Calculated properties

According to r2SCAN+rVV10, the band of the torsion of OH bonded to Si (mixed with the rock of CH3 bonded to C; the higher in wavenumber of 2 such; one mode per cell) at the reacting site after the step O-H* + SiMe3(NEt2) → O-SiMe2(NEt2)* + CH4 on OH-terminated α-cristobalite SiO₂(101) with 4.9 single Si-OH groups per nm² (1.6 nm² cell) (remark: the product may have lower forms) has a contrib. of named motion to band of 40 %.